We ran r2SCAN+rVV10 on triclinic NdTcB2O8 (space group P-1) (no spin) and found that its volume per atom is 13.8 Å³/atom.